c-Si, Cu on a lattice site (CuSi), charge state -1
functional: HSE06
remark: rough, as its electronic state depends on the k-points; the force constants are rough
stretching force constant between copper and each of its 4 nearest silicon atoms: 5.3 eV/Å²

zincblende GeSi, Ge-site Cu (CuGe), ordered cell, defect charge -1
functional: r²SCAN
remark: rough, as its electronic state depends on the k-points; sensitive to a small gap between the defect's levels
k_stretch(Cu–Si) for the nearest Si: 6.5 eV/Å²
radial force constant k_r between Cu and each of the 2nd to 3rd closest neighbouring Si atoms: 5.9 eV/Å²
k_stretch(Cu–Si) for the 4th nearest Si: 5.1 eV/Å²